Computed values

Compound & Space group & Method & Result \\
\hline
Fe3IrSi4 & R3, #146 & GGA-PBEsol & second-order elastic constant C13 156.0 GPa; second-order elastic constant C33 418.9 GPa; second-order elastic constant C44 107.2 GPa; max. atomic spin moment ms 0.408 Bohr magnetons; Poisson's ratio νH in the Hill approximation 0.296; polycrystalline longitudinal sound velocity 6.681 km s⁻¹ \\
Sc6PBi5 & C2/m, #12 & PET-MAD-S 1.6 (machine-learned potential) & atomic volume 25.7 Å³/atom \\